First-principles data

transition-state theory on rev-vdW-DF2//r2SCAN+rVV10 run on SiO2 (amorphous, dried, strained exposed Si, 1.4 free OH/nm²), reaction [C4H9S]* + HfCl4 → Cl* + [C4H9S]HfCl3 at a full inhibitor layer of butanethiol (bound by BuSH → C4H9S* + H*; 0.7 per nm²), A = 1.45 nm², P = 10 Pa (remark: not checked against measurements; one patch of a glass that a learned potential made; the slab has a lower form; with estimated vibrations) finished: log₁₀ of the net reaction rate per surface site (s⁻¹) at 150 °C, side reactions ignored = -8.3, log₁₀ of the net reaction rate per surface site (s⁻¹) at 250 °C, side reactions ignored = -6.9, log₁₀ of the net reaction rate per surface site (s⁻¹) at 350 °C, side reactions ignored = -5.9
transition-state theory on ωB97M-V//r2SCAN+rVV10 run on amorphous Al2O3 surface bearing 7.2 OH groups per nm², reaction O-H* + Ru(EtCp)2 → O-Ru(EtCp)* + EtCpH (Ru(EtCp)2 = bis(ethylcyclopentadienyl)ruthenium) at a full inhibitor layer of (dimethylamino)trimethylsilane (bound by SiMe3(NMe2) + H* → SiC3H9* + C2H7N; 2.7 per nm²), A = 1.11 nm², P = 10 Pa (remark: not checked against measurements; a higher saddle may lie on the way; from a constrained structure, not a true saddle; one patch of a glass that a learned potential made; the slab has a lower form; with estimated vibrations) finished: log₁₀ of the net reaction rate per surface site (s⁻¹) at 150 °C, side reactions ignored = -35.1, log₁₀ of the net reaction rate per surface site (s⁻¹) at 250 °C, side reactions ignored = -28.9, log₁₀ of the net reaction rate per surface site (s⁻¹) at 350 °C, side reactions ignored = -24.6
transition-state theory on r2SCAN+rVV10 run on clean Ru(0001), reaction HfCpCl3 → C5H4Cl3Hf* + H* (by C-H scission; HfCpCl3 = trichloro(cyclopentadienyl)hafnium) at a full inhibitor layer of acetic acid (bound by AcOH → C2H3O2* + ½ H2; 7.6 per nm²), less one molecule per cell,, A = 1.57 nm², P = 10 Pa (remark: not checked against measurements; assumes that the H is carried off; with estimated vibrations) finished: log₁₀ of the net reaction rate per surface site (s⁻¹) at 150 °C, side reactions ignored = -12.9, log₁₀ of the net reaction rate per surface site (s⁻¹) at 250 °C, side reactions ignored = -10.8, log₁₀ of the net reaction rate per surface site (s⁻¹) at 350 °C, side reactions ignored = -9.4
transition-state theory on optB88-vdW//r2SCAN+rVV10 run on clean W(110), reaction HfI4 → HfI3* + I* at a full inhibitor layer of (dimethylamino)trimethylsilane (bound by SiMe3(NMe2) → SiC5H14N* + ½ H2; 2.0 per nm²), A = 1.48 nm², P = 10 Pa (remark: not checked against measurements; from a constrained structure, not a true saddle; the inhibitors move aside, over an unknown barrier; the rate leaves out the wait in a deeper state, so may be far too fast; the top may be a constrained point on the way into the layer; with estimated vibrations) finished: log₁₀ of the net reaction rate per surface site (s⁻¹) at 150 °C, side reactions ignored = 1.8, log₁₀ of the net reaction rate per surface site (s⁻¹) at 250 °C, side reactions ignored = -1.3, log₁₀ of the net reaction rate per surface site (s⁻¹) at 350 °C, side reactions ignored = -3.3
transition-state theory on optB88-vdW//r2SCAN+rVV10 run on amorphous HfO2 with 6.7 OH per nm², reaction Hf(NMe2)4 → HfC8H24N4(H)* (in which the surface's O-H bond parts, with what it took from the surface in brackets; Hf(NMe2)4 = tetrakis(dimethylamido)hafnium) at a full inhibitor layer of benzenethiol (bound by PhSH + OH* → C6H5S* + H2O; 4.2 per nm²), less one molecule per cell,, 1.19 nm² cell, gas at 10 Pa (remark: not checked against measurements; an unconfirmed saddle; one patch of a glass that a learned potential made; the product can fall back, so it assumes a further step that takes 1 s; with estimated vibrations) finished: log₁₀ of the net reaction rate per surface site (s⁻¹) at 150 °C, side reactions ignored = -0.3, log₁₀ of the net reaction rate per surface site (s⁻¹) at 250 °C, side reactions ignored = -4.2, log₁₀ of the net reaction rate per surface site (s⁻¹) at 350 °C, side reactions ignored = -6.9
transition-state theory on r2SCAN+rVV10 run on clean Mo(110), reaction MoCl5 → MoCl5* (between the inhibitors) at a full inhibitor layer of 1-octanethiol (bound by OctSH → C8H17S* + ½ H2; 5.9 per nm²), less one molecule per cell,, A = 1.54 nm², P = 10 Pa (remark: not checked against measurements; each molecule is taken to wait as the bound ion; from a constrained structure, not a true saddle; the adsorbed precursor is ionized, so this holds only at about one per cell; the inhibitors move aside, over an unknown barrier; the reference layer relaxed to a lower form; the top may be a constrained point on the way into the layer; with estimated vibrations) finished: log₁₀ of the net reaction rate per surface site (s⁻¹) at 250 °C, side reactions ignored = 1.8, log₁₀ of the net reaction rate per surface site (s⁻¹) at 400 °C, side reactions ignored = 2.0, log₁₀ of the net reaction rate per surface site (s⁻¹) at 550 °C, side reactions ignored = 1.5
transition-state theory on rev-vdW-DF2//r2SCAN+rVV10 run on non-crystalline Si3N4 with 4.3 surface NH2 and 4.3 surface NH per square nanometer, reaction N-[C3H7Cl2Si]* + HfCp(NMe2)3 → N-Hf(C5H5)(NMe2)2* + [C3H7Cl2Si]NMe2 (HfCp(NMe2)3 = (cyclopentadienyl)tris(dimethylamido)hafnium) at a full inhibitor layer of trichloro(propyl)silane (bound by Si(nPr)Cl3 + H* → SiC3H7Cl2* + HCl; 2.6 per nm²), A = 1.16 nm², P = 10 Pa (remark: not checked against measurements; from a constrained structure, not a true saddle; its edge-sharing tetrahedra may be unusually reactive; one patch of a glass that a learned potential made; the final products' energy is unknown; the slab has a lower form; with estimated vibrations) finished: log₁₀ of the net reaction rate per surface site (s⁻¹) at 150 °C, side reactions ignored = -82.3, log₁₀ of the net reaction rate per surface site (s⁻¹) at 250 °C, side reactions ignored = -67.4, log₁₀ of the net reaction rate per surface site (s⁻¹) at 350 °C, side reactions ignored = -57.3
transition-state theory on rev-vdW-DF2//r2SCAN+rVV10 run on bare Cu(111), reaction Hf(NEtMe)4 → C12H31HfN4* + H* (by C-H scission; Hf(NEtMe)4 = tetrakis(ethylmethylamido)hafnium) at a full inhibitor layer of 3-hexyne (bound by hexyne → C6H9* + ½ H2; 2.7 per nm²), less one molecule per cell,, 1.48 nm² cell, gas at 10 Pa (remark: not checked against measurements; a product has no bond to the surface, and might desorb; assumes that the H is carried off; the inhibitors move aside, over an unknown barrier; with estimated vibrations) finished: log₁₀ of the net reaction rate per surface site (s⁻¹) at 150 °C, side reactions ignored = -7.7, log₁₀ of the net reaction rate per surface site (s⁻¹) at 250 °C, side reactions ignored = -7.1, log₁₀ of the net reaction rate per surface site (s⁻¹) at 350 °C, side reactions ignored = -6.6
transition-state theory on r2SCAN+rVV10 run on TiN(111) with a full monolayer of O at the next-layer N lattice sites and 1/3 ML H bonded to O, reaction Mo(MeCp)(CO)2(NO) → Mo(MeCp)(CO)(NO)* + CO (Mo(MeCp)(CO)2(NO) = dicarbonyl(methylcyclopentadienyl)(nitrosyl)molybdenum), A = 0.93 nm², P = 10 Pa (remark: this method missed its lab check on sticking probabilities; with estimated vibrations) finished: log₁₀ of the net reaction rate per surface site (s⁻¹) at 150 °C, side reactions ignored = -12.4, log₁₀ of the net reaction rate per surface site (s⁻¹) at 250 °C, side reactions ignored = -10.5, log₁₀ of the net reaction rate per surface site (s⁻¹) at 350 °C, side reactions ignored = -9.1, log₁₀ of the net reaction rate per surface site (s⁻¹) at 450 °C, side reactions ignored = -8.1